Simulation summary

Formula	Space group	System	Method	Remark	Result
ScLuAl2O6	P-3m1	-	PBEsol	-	V/N 10.8 Å3/atom
CaCd2AsSb	P3m1	-	PET-OMat-S (machine-learned potential)	-	formation energy from the elements -0.50 eV atom⁻¹
Ti2FeAuCo2Al2	P-4m2	-	PBEsol	-	V/N 13.0 Å3/atom
RbMgAgTe2	Cmme	-	PBEsol	doubtful	electron effective mass m* 0.31 m₀
ordered CuInTe1.5S0.5	C2	+2.4% uniaxial strain along [001]	GW (G0W0 from HSE06)	-	calculated direct gap E_g,dir 0.937 eV
MgMnF6	Fm-3m	spins 90° spiral	HSE06	-	calculated E_g 5.09 eV
AgCu	P4/mmm	-0.75% uniaxial strain along [110]	WC	-	DOS within ~0.2 eV of E_F 0.292 states/eV per atom; average Fermi velocity 9.905 10⁵ m/s
Ba2Rh2Zn	R-3m	+1.6% biaxial strain in the (10-10) plane, other dimensions held	vdW-DF-C09	-	calculated E_g 0.00 eV
Ti2WFe3	P4/mmm	-	MACE-MPA-0 (machine-learned potential)	without LO-TO splitting	highest optical phonon frequency at Γ 307 cm^-1
Pt4Pd5	I4/mmm	at 6 GPa	mTASK	-	DOS within ~0.2 eV of E_F 1.230 states/eV per atom
NaCu2VS4	P-42m	on the lattice of NaCu2VSe4	HSE06	-	calculated direct gap E_g,dir 2.199 eV
Ni5Cu	P-6m2	+1.5% biaxial strain in the (0001) plane	PBEsol	-	V/N 10.8 Å3/atom
SrPt2SiGe	I4mm	-	HSE06	-	calculated E_g 0.00 eV
TaGeAs	P4/nmm	-	SCAN	-	calculated E_g 0.00 eV
Nb4ReMo	Cmmm	at 1.5 GPa	PBEsol	-	V/N 16.4 Å3/atom
hydrogen bromide phase III	-	+2.4% biaxial strain in the (001) plane	GW (G0W0 from PBE)	-	calculated E_g 7.27 eV
LiNbRhTl	F-43m	-	PBEsol	-	calculated direct gap E_g,dir 0.981 eV
ordered Ga0.4Al0.6As0.2Sb0.8	Cm	+2% uniaxial strain along [010]	PET-OMat-S (machine-learned potential)	-	V/N 29.1 Å3/atom
Sn2PSe2	R-3m	-	rev-vdW-DF2	-	crystallographic density D_x 5.772 g/cm^3; mean nearest-neighbor separation 2.755 Å; a-axis length 3.914 Å; cell length c 27.73 Å; mean bond length between the Sn site and its 6 nearest neighbours 2.765 Å
Mg3HfTi2Ag6	Cmmm	on the lattice of Mg3HfTi2Pd6	PBEsol+DMFT	-	largest screened d-shell local moment in the paramagnetic phase 0.825 μ_B; largest instantaneous d-electron local moment 1.840 μ_B; quasi-particle mass in units of the bare band mass 1.604
MgAl2P2	P63/mmc	on the lattice of MgIn2P2	PET-OMAD-S (machine-learned potential)	-	incompressibility 38 GPa
Li6UO6 (hexalithium uranate)	R-3m	+3% biaxial strain in the (0001) plane	HSE06	-	calculated E_g 4.03 eV
Ti2Cl3Br3	Amm2	-	rSCAN	-	energy at which optical absorption first reaches 10 per micrometre 1.121 eV; R(589 nm) 12.72 %; refractive index at 589 nm 2.083; k (589 nm) 0.205; refractive index at 193 nm 1.593; k (193 nm) 1.040
Ba2LaSbO6	Fm-3m	-	PBEsol	-	electron effective mass m* 0.45 m₀
ordered Sb3Te0.5Se1.5	Pm	+2.4% biaxial strain in the (100) plane	r2SCAN	-	calculated E_g 0.00 eV
SrMoW5S8	P1	at 5 GPa	PBEsol	-	V/N 17.4 Å3/atom
C14N2H6SeS	P1	-	ωB97X	-	calculated E_g 6.75 eV
ordered Ta0.5Nb0.5Mo	Pmmm	-3% biaxial strain in the (010) plane, other dimensions held	MACE-MPA-0 (machine-learned potential)	-	ΔE vs. the undeformed cell 59.07 meV/atom; direction-averaged in-plane stress σ_ip (positive for tension) -21.02 GPa
Ti6Nb3FeRu2	Cmmm	-	r2SCAN	doubtful: it includes the strain energy of another functional's geometry	formation energy from the elements -0.28 eV atom⁻¹
Sc2SSe2	I41md	at 2 GPa	HSE06	-	energy at which optical absorption first reaches 10 per micrometre 3.559 eV; R(589 nm) 15.39 %; refractive index at 589 nm 2.291; k (589 nm) 0.000; refractive index at 193 nm 1.814; k (193 nm) 1.480
SbGaN2	P-3m1	-	HSE06	-	calculated E_g 0.00 eV
GeH3Cl	Cmc21	on the lattice of SiH3Cl	rVV10	-	calculated E_g 4.18 eV